DFT results

HSE06 on r2SCAN geometries run on amorphous ternary oxide containing indium and gallium in a mole ratio of 3 to 1, O atom (of those within 4 Å) whose 1s level changes most at interstitial H (charge -1) (remark: such values missed their lab check; a learned potential made the glass; some sites aren't minima in HSE06; some sites include a lasting rearrangement of the glass; most sites probably have a lower form) finished: size of the quadrupole coupling C_Q of ¹⁷O (mean over the 4 sites where it's bonded to 4 In) = 2.86 MHz
ωB97M-V//ωB97X-D3(BJ) run on gaseous Cu(NEtMe), name: (ethylmethylamido)copper finished: Cu-centred 4s character of the orbital holding the additional electron in the structurally relaxed anion = 66 %, N-centred 2p character of the orbital holding the additional electron in the structurally relaxed anion = 8 %, Cu-centred 3d character of the orbital holding the additional electron in the structurally relaxed anion = 5 %, contribution from outside the free atoms' occupied shells to the extra electron's orbital in the optimised anion = 16 %, excess-electron orbital RMS radius (optimised anion) = 2.4 Å
r2SCAN + T-matrix and Boltzmann transport run on wurtzite AlN in P63mc, interstitial P, charge -1, no free-carrier scattering, 1e20 defects/cm³, averaged over directions (remark: this method missed its lab check on dopants that give free carriers; the defect's scattering is probably a little low) finished: drop in κ_lat at T = 300 K = 75 %, defect-induced thermal resistivity at 300 K = 8.5 m K/kW
LDA on r2SCAN+rVV10 geometries run on zero-bias (short-circuit) capacitor with Mo(110) contacts on both faces of a P42/nmc ZrO2(100) layer, 8 cation planes thick, clamped to the polar phase's lattice, pseudocubic indices, fourfold axis in the plane along the polar phase's long axis, bcc Mo strained to fit the film, abrupt single-domain model (remark: not checked against measurements) finished: E − E_polar for the same capacitor stack = 22 meV per formula unit, part of the energy relative to the polar capacitor that comes from the two interfaces and the field = -0.10 J/m²
PBE0-D3(BJ)//ωB97X-D3(BJ) run on the gas-phase ion-pair formation e⁻ + CHClI → CHCl⁺ + I⁻ + e⁻ (remark: not checked against measurements) finished: thermochemical threshold at 0 K = 8.68 eV
PBE0-D3(BJ)//ωB97X-D3(BJ) run on the gas-phase dissociative electron attachment e⁻ + RuF(CO)4 → Ru(CO)4 + F⁻ (remark: not checked against measurements) finished: thermochemical threshold at 0 K = 0.17 eV
r²SCAN run on β-Ga2O3, zinc substituting for gallium (ZnGa), charge -1, on the Ga site with 6 O at 1.94 to 2.07 Å, atom: Ga with 6 O at 1.90 to 2.10 Å, 3.0 Å from the defect finished: Ga Bader charge q (ground state) = 2.00 e, Δq_Bader(Ga) relative to the pristine bulk = 0.00 e
a collision-limit estimate on PBE0-D3(BJ) run on the gas-phase reaction CoMe(CO)4 → CoMe(CO)3 + CO (remark: not checked against measurements; a ground state's spin is unsure) finished: upper limit of log10 k∞ (k∞ in s⁻¹) at 200 °C = 5.1, upper limit of log10 k∞ (k∞ in s⁻¹) at 300 °C = 7.5, upper limit of log10 k∞ (k∞ in s⁻¹) at 400 °C = 9.1
ωB97M-V//ωB97X-D3(BJ) run on gaseous IrHCl⁺, triplet, cation of: chlorohydridoiridium (remark: the singlet is spin-contaminated, so the true gap is probably about twice this) finished: electronic energy difference (singlet minus triplet) = 0.28 eV
HSE06 on r2SCAN+rVV10 geometries run on sphalerite-structure AlN:(Mg,Sn) with 4.17 at.% Mg and 4.17 at.% Sn relative to all cations, zero pressure, one Al44Mg2Sn2N48 SQS (remark: not checked against measurements) finished: total energy relative to the wurtzite structure = 60.3 meV per formula unit
harmonic transition-state theory on r2SCAN+rVV10//rev-vdW-DF2 run on AlI(a) → Al(a) + I(a) dissociation step on the Mo(110) facet (remark: the same calculation in rev-vdW-DF2 missed its lab check on barriers) finished: log10 of the forward rate coefficient in s⁻¹ at 200 °C = 12.1, log10 of the forward rate coefficient in s⁻¹ at 300 °C = 12.1, log10 of the forward rate coefficient in s⁻¹ at 400 °C = 12.1, log10 of the reverse rate coefficient in s⁻¹ per surface site at 300 °C, for unit coverages of the reacting species = 7.8, base-10 logarithm of the reactive sticking coefficient at 300 °C = 0.0
unimolecular rate theory on ωB97M-V//PBE0-D3(BJ) run on gaseous CHCF, 10 Pa diluted in 100 Pa N2 (remark: this method missed its lab check on main-group rates; faster routes may be missing) finished: log10(k_max / s⁻¹) for total one-step unimolecular decomposition at 100 °C, with k_max an upper bound = -63.2, log10(k_max / s⁻¹) for total one-step unimolecular decomposition at 200 °C, with k_max an upper bound = -47.0, log10(k_max / s⁻¹) for total one-step unimolecular decomposition at 300 °C, with k_max an upper bound = -36.5, log10(k_max / s⁻¹) for total one-step unimolecular decomposition at 400 °C, with k_max an upper bound = -29.1
rev-vdW-DF2 run on subsurface interstitial S under the Si-terminated CoSi2(111) surface, 2.0 S atoms/nm², most stable site up to 2.58 Å deep (remark: metastable, as a structure with a displaced host atom lies over 1 eV lower) finished: largest atomic displacement in the host lattice = 0.57 Å, energy penalty for host lattice deformation = 1.86 eV
ωB97X-D3(BJ) run on gaseous Sn(OEt), name: ethoxotin finished: d(Sn–O) = 1.970 Å
r2SCAN+rVV10 run on hydrogenated a-SiCN containing 21 atom % H (Si46N32C26H28 supercell), reaction Si-C + HF → Si-F + H-C of one molecule with one Si-C bond, at one 1.91 Å bond picked for a low product, with the attacked Si bonded to 2 N and 2 C, and the leaving C to 1 H and 3 Si at angles of 84°, 114° and 122° to the bond, with the molecule beside it, before it reacts (remark: the glass is a bond-switching model) finished: Bader atomic charge Q of the attacked silicon centre = 2.93 e, AIM charge on the departing carbon atom = -2.07 e, net atomic charge of the molecule's F from Bader analysis = -0.80 e, Bader charge on the transferred H atom = 0.69 e
r2SCAN+SOC + Boltzmann transport with a constant mean free path run on Nb3Si in #82, structure optimized with r2SCAN (remark: the same calculation in r2SCAN missed its lab check; a component's sign depends on the scattering that is assumed) finished: ordinary Hall coefficient for B ∥ a and ωcτ ≪ 1 at 295 K (RH < 0 for electrons) = -0.405 ×10⁻¹⁰ m³/C, 295 K low-field ordinary Hall coefficient (B along c, electrons negative, holes positive) = -1.25 ×10⁻¹⁰ m³/C, orientationally averaged weak-field ordinary Hall coefficient at 295 K = -0.686 ×10⁻¹⁰ m³/C